Simulation summary

Crystal; Symmetry; System; Method; Result
VTaP2; C2; -0.5% isotropic strain within the (001) plane; r2SCAN; "energy relative to the unstrained cell 1.075 meV/atom; mean in-plane stress, positive in tension -2.266 GPa"
Hf3SnO4H6; Fm-3m; at 12 gigapascals; PBE0@PBE; computed smallest direct gap 2.593 eV